Computed values

Q: What does GGA-PBE give for Sn2Ge2SSe3 (No. 166) (under biaxial strain of +2.4% in the (0001) plane, other dimensions fixed)?
A: The strain-induced change in total energy is 10.34 meV/atom and the mean biaxial stress (tension positive) is 2.661 GPa.

Q: What does MEAM (force field) give for intermetallic Mn3CoNi8 (No. 123) (sheared by +2.25% between the [001] and [100] axes)?
A: The strain-induced change in total energy is 1.643 meV/atom and the shearing stress (τ) is 2.076 GPa.

Q: What does GGA-PBEsol give for Al3GaO6 (R-3) (-2% biaxial strain in the (0001) plane)?
A: The strain-induced change in total energy is 12.74 meV/atom and the mean biaxial stress (tension positive) is -11.45 GPa.

Task: estimate the PET-OMat-S (machine-learned potential) result for the strontium yttrium cobalt oxide SrY2CoO5 (No. 71) (under biaxial strain of +2.4% in the (001) plane).
Answer: strain-induced change in total energy 10.50 meV/atom and mean biaxial stress (tension positive) 4.932 GPa

Task: estimate the GGA-PBEsol result for Pb5SSe4 (No. 139) (under biaxial strain of -2.25% in the (110) plane, other dimensions fixed).
Answer: strain-induced change in total energy 14.82 meV/atom and mean biaxial stress (tension positive) -3.924 GPa

Q: What does DFT-LDA give for HfSSe (No. 156) (under biaxial strain of -0.5% in the (0001) plane)?
A: The strain-induced change in total energy is 0.574 meV/atom and the mean biaxial stress (tension positive) is -0.861 GPa.

Task: estimate the MACE-MPA-0 (machine-learned potential) result for the nickel oxide NiO (No. 225) (under biaxial strain of -3% in the (110) plane).
Answer: strain-induced change in total energy 20.81 meV/atom and mean biaxial stress (tension positive) -11.81 GPa

Q: What does GGA-PBE give for intermetallic Ti3TaNb4Ru8 (No. 99) (under biaxial strain of +1% in the (100) plane, other dimensions fixed) (remark: doubtful)?
A: The strain-induced change in total energy is 4.246 meV/atom.

Q: What does PET-MAD-S 1.6 (machine-learned potential) give for V2Se8I (No. 97) (-0.75% [110] uniaxial strain)?
A: The strain-induced change in total energy is 0.126 meV/atom and the uniaxial stress σ (positive in tension) is -0.201 GPa.

Task: estimate the GGA-PBE result for the molybdenum phosphide Mo3P (No. 121) (-1.5% [001] uniaxial strain) (remark: doubtful: it includes the strain energy of another functional's geometry).
Answer: strain-induced change in total energy 8.329 meV/atom

Q: What does GGA-PBEsol give for In5P3As2 (No. 160) (under biaxial strain of -1.2% in the (0001) plane)?
A: The strain-induced change in total energy is 3.147 meV/atom and the mean biaxial stress (tension positive) is -1.599 GPa.

Task: estimate the SevenNet-l3i5 (machine-learned potential) result for hexagonal WSi2 (under biaxial strain of +2.4% in the (0001) plane, other dimensions fixed).
Answer: strain-induced change in total energy 19.89 meV/atom and mean biaxial stress (tension positive) 9.143 GPa

Task: estimate the GGA-PBE result for PbSnSeTe (No. 123) (+1% [110] uniaxial strain).
Answer: strain-induced change in total energy 1.078 meV/atom and uniaxial stress σ (positive in tension) 1.050 GPa

Task: estimate the EAM (force field) result for intermetallic Au2Cu (No. 164) (under biaxial strain of +1.5% in the (0001) plane, other dimensions fixed).
Answer: strain-induced change in total energy 7.965 meV/atom and mean biaxial stress (tension positive) 5.342 GPa

Task: estimate the SevenNet-0 (machine-learned potential) result for Al2B3N5 (No. 160) (+3% [0001] uniaxial strain).
Answer: strain-induced change in total energy 12.71 meV/atom and uniaxial stress σ (positive in tension) 16.93 GPa

Q: What does PET-MAD-S 1.6 (machine-learned potential) give for TiNbGe2Si2 (No. 5) (under biaxial strain of -1.6% in the (100) plane)?
A: The strain-induced change in total energy is 8.559 meV/atom and the mean biaxial stress (tension positive) is -5.809 GPa.

Task: estimate the SevenNet-l3i5 (machine-learned potential) result for hexagonal Laves phase TiFe2 (+2.4% [0001] uniaxial strain).
Answer: strain-induced change in total energy 2.860 meV/atom and uniaxial stress σ (positive in tension) 3.077 GPa

Q: What does SevenNet-0 (machine-learned potential) give for CoPt3GeSi3 (No. 6) (under biaxial strain of +1% in the (010) plane)?
A: The strain-induced change in total energy is 0.883 meV/atom and the mean biaxial stress (tension positive) is 0.930 GPa.

Q: What does GGA-PBE give for the magnesium zinc oxide MgZnO2 (No. 160) (under biaxial strain of -0.8% in the (0001) plane)?
A: The strain-induced change in total energy is 1.332 meV/atom and the mean biaxial stress (tension positive) is -2.003 GPa.

Task: estimate the GGA-PBEsol result for the tantalum arsenide TaAs (No. 109) (under biaxial strain of +1.6% in the (001) plane).
Answer: strain-induced change in total energy 8.593 meV/atom and mean biaxial stress (tension positive) 5.319 GPa

Task: estimate the EAM (force field) result for CoNi2Cu2 (R3m) (+1% biaxial strain in the (0001) plane).
Answer: strain-induced change in total energy 2.225 meV/atom and mean biaxial stress (tension positive) 3.054 GPa

Task: estimate the MACE-MPA-0+D3(BJ) (machine-learned potential) result for Y2Hf2O7 pyrochlore (under biaxial strain of -3% in the (001) plane).
Answer: strain-induced change in total energy 29.35 meV/atom and mean biaxial stress (tension positive) -12.50 GPa

Q: What does PET-OMAD-S+D3(BJ) (machine-learned potential) give for the lithium gallium aluminum oxide Li2GaAlO4 (No. 12) (under biaxial strain of -1.5% in the (010) plane)?
A: The strain-induced change in total energy is 3.845 meV/atom and the mean biaxial stress (tension positive) is -5.150 GPa.

Q: What does GGA-PBE give for InGaPSb (No. 156) (under biaxial strain of +0.5% in the (0001) plane)?
A: The strain-induced change in total energy is 0.367 meV/atom and the mean biaxial stress (tension positive) is 0.665 GPa.